Simulation summary

HSE06 predicts that Se substituting for As (next to 4 In) in In7GaP4As4 in Pmm2 (1 in 8) (remark: doubtful: it includes the strain energy of another functional's geometry) has a substitution energy E_sub of 0.44 eV.
LDA gives a Zn_Al center (site 2 of 2) in In3GaAl2As6 in No. 6 (1 in 4) (remark: doubtful: it includes the strain energy of another functional's geometry) a substitution energy E_sub of 1.11 eV.
GGA-PBEsol predicts that a Mn_Co center in FeCoNiAl in No. 216 (1 in 8) has a substitution energy E_sub of 0.49 eV.
GGA-PBEsol gives a Te_S center in Mg3SSe2 in No. 9 (1 in 6) a substitution energy E_sub of 1.36 eV.
r²SCAN gives a Se_As center in Cs2In2As2O in No. 12 (1 in 8) (remark: doubtful: the k-mesh, or the interpolation on it, may be too coarse) a substitution energy E_sub of -0.37 eV.
N12 gives a Br_Cl center (site 2 of 2) in Ti2HgCl4 in No. 2 (1 in 16) (remark: doubtful: it includes the strain energy of another functional's geometry) a substitution energy E_sub of 0.53 eV.
LDA gives a Hg_Ga center in Ca3Pt4Ga4 in No. 121 (1 in 12) (remark: doubtful: it includes the strain energy of another functional's geometry) a substitution energy E_sub of 0.79 eV.
LDA gives a Sn_As center in Sb2AsS2 in No. 12 (1 in 6) a substitution energy E_sub of 0.61 eV.
SCAN+rVV10 predicts that an I_Cl center in K3YCl6 in No. 148 (1 in 18) (remark: doubtful: it includes the strain energy of another functional's geometry) has a substitution energy E_sub of 1.05 eV.
HSE06 gives a Be_Al center in copper aluminum ditelluride in No. 122 (1 in 8) (remark: doubtful: it includes the strain energy of another functional's geometry) a substitution energy E_sub of 1.21 eV.
r²SCAN predicts that a Mg_Ti center in TiRh7 in No. 225 (1 in 4) (remark: doubtful) has a substitution energy E_sub of 1.29 eV.
GGA-PBEsol predicts that a Pd_Ag center in Nb2MoRu4Ag in No. 123 (1 in 4) (remark: doubtful) has a substitution energy E_sub of -0.85 eV.
r²SCAN+rVV10 gives a C_O center in ruthenium dioxide in No. 205 (1 in 16) (remark: doubtful: it includes the strain energy of another functional's geometry) a substitution energy E_sub of 4.71 eV.
GGA-PBEsol gives a Li_Mg center (site 1 of 2) in Mg3HfAu4 in No. 123 (1 in 12) a substitution energy E_sub of 0.16 eV.
HSE06 predicts that a Bi_Si center (3-fold site) in dibarium silicide in No. 157 (1 in 9) has a substitution energy E_sub of -1.66 eV.
HSE06 gives Sb substituting for Se in Sr3Sc2Cu2O5Se2 in I4/mmm (1 in 4) (remark: doubtful: it includes the strain energy of another functional's geometry) a substitution energy E_sub of 2.29 eV.
SOGGA predicts that an In_Sn center in Pb3SnSe2Te2 in No. 99 (1 in 4) (remark: doubtful: it includes the strain energy of another functional's geometry) has a substitution energy E_sub of 0.26 eV.
LDA predicts that Sr substituting for K (3-fold site) in K7NbAs4 in Pmn21 (1 in 14) (remark: doubtful: it includes the strain energy of another functional's geometry) has a substitution energy E_sub of 0.05 eV.
PET-OMat-S (machine-learned potential) gives a Ta_Ni center in nickel in No. 225 (1 in 27) a substitution energy E_sub of -1.09 eV.
TM gives a Sn_Hf center in rock-salt hafnium carbide in No. 225 (1 in 16) (remark: doubtful: it includes the strain energy of another functional's geometry) a substitution energy E_sub of 5.57 eV.
GGA-PBEsol gives an O_C center (next to 6 Ta) in Ta4VC5 in No. 139 (1 in 25) (remark: doubtful: the cells may differ in a second way, such as a distortion that only some of them made, so their differences needn't come from the stated change) a substitution energy E_sub of -2.37 eV.
SevenNet-0 (machine-learned potential) predicts that Cd substituting for Li in LiSrBi in P4/nmm (1 in 8) has a substitution energy E_sub of 0.79 eV.
LDA gives Cd substituting for In in Zr2InSn in P4/mmm (1 in 8) (remark: doubtful: it includes the strain energy of another functional's geometry) a substitution energy E_sub of 0.18 eV.
OFR2 predicts that an In_Fe center in Heusler FeCo2Ga (1 in 8) (remark: doubtful: it includes the strain energy of another functional's geometry) has a substitution energy E_sub of 1.49 eV.
r²SCAN+D3(BJ) predicts that Ge substituting for Bi in SrBi2O4 in R-3m (1 in 8) has a substitution energy E_sub of -1.28 eV.
GGA-PBEsol predicts that a Pb_Ge center (site 2 of 3) in Y2CuNi3Ge4 in No. 115 (1 in 12) has a substitution energy E_sub of 1.87 eV.
WC predicts that a Br_Se center in Ga2SSeTe in No. 9 (1 in 6) (remark: doubtful: it includes the strain energy of another functional's geometry) has a substitution energy E_sub of 0.78 eV.
mBEEF gives a Ge_Al center in a sheet of MgAl2Se4 (1 in 8) (remark: doubtful: it includes the strain energy of another functional's geometry) a substitution energy E_sub of 2.60 eV.
PET-MAD-S 1.6 (machine-learned potential) predicts that an As_Ge center in La2Rh3Ge in No. 166 (1 in 4) has a substitution energy E_sub of -0.12 eV.
HSE06 predicts that Ca substituting for Cd in cinnabar CdTe in P3121 (1 in 12) has a substitution energy E_sub of -2.09 eV.
vdW-DF3-opt1 gives a Ge_P center in Ga4Al2PAs5 in No. 146 (1 in 4) (remark: doubtful: it includes the strain energy of another functional's geometry) a substitution energy E_sub of 1.25 eV.
GGA-PBEsol predicts that Na substituting for Ta in alpha-Ta2C in P-3m1 (1 in 18) has a substitution energy E_sub of 4.68 eV.